Simulation summary

monoclinic MoVSi3Ge (Cm), +1.5% biaxial strain in the (100) plane by PBEsol+DMFT => theoretical Eg 0.0 eV